Simulation summary

We ran RPA@r²SCAN on MoV₃ [Fm3̄m, no. 225] and found that its alloy formation energy referenced to the Im3̄m phases of molybdenum and vanadium is -65.13 meV per atom.